Computed values

hydroxylated α-cristobalite SiO2(101) (4.9 OH/nm², single silanols), etch step (*O)3SnF + HF(g) + H2O(g) → (*O)2SnF2···*OH + H2O(g) (HF adding across the Sn-O back bond, with H2O as the proton's relay; Sn in place of the reacting Si atom), cell area 1.63 nm² by r²SCAN+rVV10 → equilibrium length of the product's new Sn-F bond 1.93 angstrom, equilibrium length of the product's new O-H bond 0.97 angstrom
Ce-doped polar orthorhombic ZrO2 (Pca2₁) with Ce on 9.38% of cation sites, fully relaxed, one Zr29Ce3O64 SQS, uniform switching through the tetragonal P4_2/nmc structure by r²SCAN+rVV10 → average anion displacement relative to the cations 0.544 angstrom, anion effective charge Z_eff averaged over its displacement -1.96 e